Computed values

Within transition-state theory with Eckart tunneling on ωB97M-V//ωB97X-D3(BJ), gas-phase ligand exchange between HfCl4 and SiF4 to form HfCl3F and SiClF3 (remark: not checked against measurements; part of the path wasn't followed, so the barrier may be higher) is found to have a log10 rate constant (cm3 molecule-1 s-1, 100 °C, high-P limit) of -22.9, a log10 rate constant (cm3 molecule-1 s-1, 200 °C, high-P limit) of -21.0, a log10 rate constant (cm3 molecule-1 s-1, 300 °C, high-P limit) of -19.7 and a log10 rate constant (cm3 molecule-1 s-1, 400 °C, high-P limit) of -18.8.
the nonpolar orthorhombic Pbcn polymorph of Hf0.5Zr0.5O2 (epitaxial constraint: polar phase (101), biaxial strain +2%, orientation of lowest energy for this phase, 1 SQS, Hf16Zr16O64) was studied in PBEsol (remark: not checked against measurements), where its shortest lattice parameter of the pseudocubic cell equals 4.987 Å, its intermediate-length cell edge in the pseudocubic setting equals 5.135 Å and its longest pseudocubic lattice constant equals 5.605 Å.
Within HSE06-D3(BJ)//r²SCAN+rVV10, the etch reaction LaCl3(s) + 2 CH3COOH(g) → LaCl(CH3COO)2(g) + 2 HCl(g) of bulk LaCl3 crystal in P63/m (remark: only r2SCAN+rVV10 has a lab check's verdict) is found to have an overall reaction energy, normalized per atom removed of 3.29 eV.
Within r²SCAN+rVV10, the band of the up-and-down vibration of H bonded to three Mo (mixed with the in-plane vibration of H bonded to three Mo; 3 modes per cell) at the reacting site after the step SiH2* → SiH* + H* (earlier: SiH4 dissociates at its bond to H, then the fragment gives H to the face) on bare Mo(110) (1.1 nm² cell) (remark: the product may have lower forms) is found to have a portion of the band attributable to the stated motion of 75 %.
Within rev-vdW-DF2, Hacac adsorbed on Al/Cu-terminated η2-CuAl(001) (axes b < c < a) (Hacac: acetylacetone (enol)) (remark: this method missed its lab check on binding energies) is found to have a free energy of adsorption with harmonic vibrational contributions at 200 °C and 10 Pa of -0.88 eV, a free energy of adsorption with harmonic vibrational contributions at 300 °C and 10 Pa of -0.57 eV and a free energy of adsorption with harmonic vibrational contributions at 400 °C and 10 Pa of -0.26 eV.
Within RPBE on rescaled r²SCAN geometries, a free-standing 0.73 nm thick (100) film of OsSi in Pm-3m (5 atomic layers, both faces Si-terminated, 300 K, current along [010]) (remark: not checked against measurements; a lower magnetic state may have been missed; functionals differ widely on its moments) is found to have a conductance per unit width in the ballistic limit (Fermi energy shifted by -0.2 eV) of 9.67 G₀/nm, a conductance per unit width in the ballistic limit (Fermi energy shifted by -0.1 eV) of 9.60 G₀/nm, a conductance per unit width in the ballistic limit (Fermi energy shifted by +0.1 eV) of 7.22 G₀/nm and a conductance per unit width in the ballistic limit (Fermi energy shifted by +0.2 eV) of 7.34 G₀/nm.
Pd_Al in wurtzite aluminium nitride in P6_3mc (charge -2, spin 1/2, about Cs symmetry, nucleus: Al with 4 N at 1.82 to 1.92 Å, 3.09 Å from the atom with the most spin) was studied in HSE06, where its ²⁷Al C_Q equals -6.85 MHz, its nuclear quadrupole coupling asymmetry η equals 0.72, its net unpaired spin inside the atomic Voronoi polyhedron equals 0.004 electrons, its spin-up minus spin-down s occupation in the atom's PAW sphere equals -0.001 electrons and its N_d↑ − N_d↓ in the atom's PAW sphere equals 0.002 electrons.
gaseous V(SH)2 (name: bis(sulfanyl)vanadium) was studied in binary-encounter-Bethe (BEB) theory on G0W0 levels//ωB97X-D3(BJ) (remark: not checked against measurements), where its 70 eV total electron ionisation (EI) cross-section equals 12.9 Å², its 100 eV total electron ionisation (EI) cross-section equals 12.2 Å², its 200 eV total electron ionisation (EI) cross-section equals 9.40 Å², its 500 eV total electron ionisation (EI) cross-section equals 5.43 Å² and its 1000 eV total electron ionisation (EI) cross-section equals 3.28 Å².